MoBr3(ads) on Mo(321) was studied in r²SCAN+rVV10//rev-vdW-DF2 (remark: the same calculation in rev-vdW-DF2 missed its lab check on binding energies; some starts fell apart, so it may be short-lived), where its harmonic free energy of adsorption at 10 Pa (200 °C) equals -4.61 eV, its harmonic free energy of adsorption at 10 Pa (300 °C) equals -4.32 eV and its harmonic free energy of adsorption at 10 Pa (400 °C) equals -4.04 eV.
MoOI2 adsorbed on Si-terminated tetragonal MoSi2(112) was studied in r²SCAN+rVV10//rev-vdW-DF2 (remark: the same calculation in rev-vdW-DF2 missed its lab check on binding energies; some starts fell apart, so it may be short-lived), where its harmonic free energy of adsorption at 10 Pa (200 °C) equals -3.27 eV, its harmonic free energy of adsorption at 10 Pa (300 °C) equals -2.96 eV and its harmonic free energy of adsorption at 10 Pa (400 °C) equals -2.65 eV.
RhI3(ads) on Rh(111) was studied in RPBE//rev-vdW-DF2 (remark: the same calculation in rev-vdW-DF2 missed its lab check on binding energies), where its harmonic free energy of adsorption at 10 Pa (200 °C) equals -2.90 eV, its harmonic free energy of adsorption at 10 Pa (300 °C) equals -2.61 eV and its harmonic free energy of adsorption at 10 Pa (400 °C) equals -2.32 eV.
Within r²SCAN+rVV10//rev-vdW-DF2, CH2NH adsorbed on Ru(10-11) (remark: the same calculation in rev-vdW-DF2 missed its lab check on binding energies) is found to have a harmonic free energy of adsorption at 10 Pa (200 °C) of -1.40 eV, a harmonic free energy of adsorption at 10 Pa (300 °C) of -1.12 eV and a harmonic free energy of adsorption at 10 Pa (400 °C) of -0.85 eV.
IrF4(ads) on Ir(111) was studied in rev-vdW-DF2 (remark: this method missed its lab check on binding energies), where its harmonic free energy of adsorption at 10 Pa (200 °C) equals -1.37 eV, its harmonic free energy of adsorption at 10 Pa (300 °C) equals -1.10 eV and its harmonic free energy of adsorption at 10 Pa (400 °C) equals -0.84 eV.
AlH(N(CH3)2)2 adsorbed on Al-terminated γ-TiAl(110) was studied in optB88-vdW//rev-vdW-DF2 (remark: the same calculation in rev-vdW-DF2 missed its lab check on binding energies), where its harmonic free energy of adsorption at 10 Pa (200 °C) equals -1.29 eV, its harmonic free energy of adsorption at 10 Pa (300 °C) equals -0.98 eV and its harmonic free energy of adsorption at 10 Pa (400 °C) equals -0.66 eV.
CHCNH2 adsorbed on Ni/Si-terminated NiSi(111) was studied in RPBE//rev-vdW-DF2 (remark: the same calculation in rev-vdW-DF2 missed its lab check on binding energies), where its harmonic free energy of adsorption at 10 Pa (200 °C) equals -1.04 eV, its harmonic free energy of adsorption at 10 Pa (300 °C) equals -0.75 eV and its harmonic free energy of adsorption at 10 Pa (400 °C) equals -0.46 eV.
Within optB88-vdW//rev-vdW-DF2, CH3I on Al-terminated Al3Ta(110) (remark: the same calculation in rev-vdW-DF2 missed its lab check on binding energies) is found to have a harmonic free energy of adsorption at 10 Pa (200 °C) of 0.59 eV, a harmonic free energy of adsorption at 10 Pa (300 °C) of 0.80 eV and a harmonic free energy of adsorption at 10 Pa (400 °C) of 1.01 eV.
Within optB88-vdW//rev-vdW-DF2, CH3CH2CH2CH3 on the Si/Ti-terminated C54 TiSi2(131) surface (a < b < c setting) (remark: the same calculation in rev-vdW-DF2 missed its lab check on binding energies) is found to have a harmonic free energy of adsorption at 10 Pa (200 °C) of 0.43 eV, a harmonic free energy of adsorption at 10 Pa (300 °C) of 0.68 eV and a harmonic free energy of adsorption at 10 Pa (400 °C) of 0.93 eV.
Within optB88-vdW//rev-vdW-DF2, Al(CH2CHCH2)(C2H5)2 adsorbed on Al/Ni-terminated NiAl(110) (remark: the same calculation in rev-vdW-DF2 missed its lab check on binding energies) is found to have a harmonic free energy of adsorption at 10 Pa (200 °C) of -0.07 eV, a harmonic free energy of adsorption at 10 Pa (300 °C) of 0.23 eV and a harmonic free energy of adsorption at 10 Pa (400 °C) of 0.52 eV.
Within RPBE//rev-vdW-DF2, CH3C(CH3)NCCH(ads) on CoSi(100) with Co/Si termination (remark: the same calculation in rev-vdW-DF2 missed its lab check on binding energies) is found to have a harmonic free energy of adsorption at 10 Pa (200 °C) of 0.18 eV, a harmonic free energy of adsorption at 10 Pa (300 °C) of 0.49 eV and a harmonic free energy of adsorption at 10 Pa (400 °C) of 0.81 eV.
Within rev-vdW-DF2, H2O on Si-terminated Mo5Si3(110) (remark: this method missed its lab check on binding energies) is found to have a harmonic free energy of adsorption at 10 Pa (200 °C) of 0.64 eV, a harmonic free energy of adsorption at 10 Pa (300 °C) of 0.85 eV and a harmonic free energy of adsorption at 10 Pa (400 °C) of 1.07 eV.